{"compound": "Cu (copper)", "space_group": "Fm-3m", "system": "solute element Au at the (111)-oriented free surface, unreconstructed (332) vicinal face, close-packed B ledges with triangular microfacets, 11.7 Å terraces, Au(ad) in an hcp hollow on the terrace, one per 7.6 Å of ledge", "method": "DFT (PBEsol)", "remark": "not checked against measurements; on a coarse k-mesh", "relative energy (lowest-energy terrace adatom site set to zero) [eV]": 0.00}